1. P vacancy with added F near the interface of Al2O3 on In-terminated InP(001), 2.0 Å into InP from interface 1 (cation-terminated top (001) face of InP, in contact with Al2O3): HSE06 (remark: one site in one model; includes a wider rearrangement of the stack; its depth differs with its charge; this method missed its lab check) thermodynamic charge transition level ε(+2/0) referenced to the InP valence band maximum 0.42 eV